First-principles data

| Formula | Symmetry | System | Functional | Remark | Result |
|---|---|---|---|---|---|
| Be₂SbO₃F | R3, #146 | - | r2SCAN+rVV10 | - | K_0 94 GPa |
| Sr₅As₂S₂ | Pnma, #62 | - | r2SCAN meta-GGA | - | atomic volume 31.4 Å³/atom |
| NaCoTaO₄ | P1, #1 | - | r2SCAN+U | - | crystallographic density D_x 6.77 g cm⁻³ |
| BaAg3P | I4/mmm | - | r2SCAN meta-GGA | - | calculated band gap 0.00 eV |
| NbV2Se2 | P-3 | double counting: fixed, bands: r2scan, kelvin: 600 | r2SCAN+DMFT at 600 K with a fixed double counting | - | percentage of magnetic-ion-derived states at the poorer edge of the DMFT gap E_g, reported as 0 if E_g is zero or set by a wide band 0.00 % |
| Cd4TeSe3 | Pmm2 | - | HSE06 hybrid DFT | - | calculated band gap 1.28 eV |
| CuWNO₆ | P-1, #2 | - | r2SCAN+rVV10 | - | magnetic moment per atom 0.00 Bohr magnetons per atom |
| Sc₂Be₃C₃ | P6₃/mmc, #194 | - | r2SCAN meta-GGA | - | G-modulus 162 GPa; Young's modulus 371 GPa |
| FeCoAl₃ | Cmmm, #65 | - | r2SCAN meta-GGA | - | crystallographic density D_x 5.39 g cm⁻³; formation energy with respect to competing phases 19 meV atom⁻¹; cohesive energy E_c 4.38 eV per atom; D(E_F) 0.12 per eV per atom |
| InBH₄ | Cmcm, #63 | - | r2SCAN meta-GGA | - | atomic volume 12.2 Å³/atom |
| Pd₈Pb | I4/mmm, #139 | - | r2SCAN meta-GGA | - | ΔE_f -0.14 eV per atom |
| Ag₂Al₂Te₃S | C2, #5 | (001) facet | r2SCAN+rVV10 | - | surface energy γ 0.48 J m⁻² |
| FeAl₃O₆ | P-6m2, #187 | - | r2SCAN+rVV10 | - | K_0 223 GPa |
| V5Ru2Pt3 | P4/mmm | - | r2SCAN meta-GGA | - | ΔE_f -0.25 eV per atom |
| Zn₂In₂NbN₅ | P2₁, #4 | - | r2SCAN meta-GGA | - | ΔE_f -0.40 eV per atom |
| CoPd₄Zn₃ | I4/mmm, #139 | - | r2SCAN meta-GGA | the magnetic order is undecided | magnetic moment per atom 0.28 Bohr magnetons per atom |
| InNbWN₄ | P3m1, #156 | - | r2SCAN meta-GGA | - | atomic volume 12.4 Å³/atom |
| MoAl₅ | P6₃22, #182 | - | r2SCAN meta-GGA | - | ΔE_f -0.27 eV per atom |
| Zn₂HfSnW₂O₁₂ | P2₁2₁2, #18 | - | r2SCANh | - | calculated band gap 4.51 eV |
| Zn₂Ti₂O₅ | P-3m1, #164 | - | r2SCAN+U | - | crystallographic density D_x 4.14 g cm⁻³; formation energy with respect to competing phases 122 meV atom⁻¹ |
| ZnScO | P-3, #147 | - | r2SCAN meta-GGA | - | ΔE_f -2.23 eV per atom |
| V₅CrGa₃N₃ | P3m1, #156 | (01-11) facet | r2SCAN meta-GGA | - | surface energy γ 1.54 J m⁻² |
| TiGaSn | Pmmm | - | r2SCAN meta-GGA | the magnetic order is undecided | magnetic moment per atom 0.00 Bohr magnetons per atom |
| CrNbVO6 | P-421m | - | r2SCAN+U | - | ΔE_f -2.65 eV per atom |